r2SCAN gives CsRbLi2Sn2S4 (Cm, No. 8) a mean electron effective mass of 0.37 electron masses.
PBEsol gives Pt2Mo-type VNi2 (uniaxial strain ε = +2% along [001]) (remark: without LO-TO splitting) a highest zone-center phonon frequency of 276 cm⁻¹.
PBEsol gives AlIn3S2Se4 (Cm, No. 8) an elastic Debye temperature of 152.8 K.
PBEsol predicts that HfGe (Fm-3m, No. 225) has a density of states within about 0.2 eV of the Fermi level of 0.266 states/eV per atom, a mean Fermi velocity of 4.968 10⁵ m/s, a shear modulus (Hill average) of 52.43 GPa, a Young's modulus (Hill average) of 138.2 GPa, an elastic constant C11 of 303.7 GPa and an elastic constant C12 of 38.23 GPa.